First-principles data

- Sn₃PdRh₂La₂ [Amm2, no. 38]: DFT (r2SCAN) lattice parameter a 4.536 Å, b-axis lattice constant 4.358 Å, lattice parameter c 19.11 Å, crystallographic density Dx 8.319 g/cm3, mean nearest-neighbor separation 2.813 Å, shortest center-to-vertex distance in the La coordination polyhedron 3.401 Å
- Mn [P6₃/mmc, no. 194], pressure: 15 GPa: DFT (r2SCAN) lattice parameter a 2.424 Å, lattice parameter c 11.77 Å, crystallographic density Dx 9.136 g/cm3, mean nearest-neighbor separation 2.406 Å, shortest center-to-vertex distance in the Mn coordination polyhedron 2.403 Å, maximum distance from Mn to its first-shell neighbors 2.424 Å; vs lab value: Mn (body-centred cubic) at ambient pressure: density = 7.43 g/cm³
- RuSrTeO₆ [P312, no. 149]: DFT (r2SCAN) lattice parameter a 5.244 Å, lattice parameter c 5.361 Å, crystallographic density Dx 5.363 g/cm3, mean nearest-neighbor separation 2.016 Å
- Hg3ZnS2Se2 [Cmm2]: DFT (r2SCAN) lattice parameter a 8.340 Å, b-axis lattice constant 8.421 Å, lattice parameter c 5.921 Å, crystallographic density Dx 7.101 g/cm3, mean nearest-neighbor separation 2.469 Å, shortest center-to-vertex distance in the Zn coordination polyhedron 2.343 Å
- Cu₄Ni₃Co [R3m, no. 160]: DFT (r2SCAN) lattice parameter a 2.485 Å, lattice parameter c 49.43 Å, crystallographic density Dx 9.219 g/cm3, mean nearest-neighbor separation 2.472 Å
- Ba2Ca2ZnCd [Amm2]: DFT-PBEsol lattice parameter a 4.574 Å, b-axis lattice constant 4.341 Å, lattice parameter c 23.12 Å, crystallographic density Dx 3.852 g/cm3, mean nearest-neighbor separation 3.135 Å
- SnNb₃S₅Se₃ [P3m1, no. 156]: r2SCAN+rVV10 lattice parameter a 3.514 Å, lattice parameter c 24.12 Å, crystallographic density Dx 5.115 g/cm3, mean nearest-neighbor separation 2.543 Å, shortest center-to-vertex distance in the S coordination polyhedron 2.491 Å, maximum distance from S to its first-shell neighbors 2.504 Å
- NiSrO₃ [P6₃mc, no. 186]: DFT (r2SCAN) lattice parameter a 5.392 Å, lattice parameter c 4.771 Å, crystallographic density Dx 5.372 g/cm3, mean nearest-neighbor separation 2.026 Å